At the EV93 level, AlGa2Sc2N5 (R3m, No. 160) shows a mean electronic relative permittivity of 8.074, a long-wavelength refractive index (mean over directions) of 2.841 and a birefringence (extraordinary less ordinary index) of -0.053.
According to SOGGA, TlLiCl2 (Cmcm, No. 63) (-1.5% biaxial strain in the (010) plane) has a mean electronic relative permittivity of 3.756 and a long-wavelength refractive index (mean over directions) of 1.938.
According to GAM, GaCuC4P3N (R3m, No. 160) has a mean electronic relative permittivity of 3.317, a long-wavelength refractive index (mean over directions) of 1.821 and a birefringence (extraordinary less ordinary index) of -0.239.
At the DFT-LDA level, Cd3MgSeTe3 (Amm2, No. 38) (remark: doubtful) shows a mean electronic relative permittivity of 8.106 and a long-wavelength refractive index (mean over directions) of 2.847.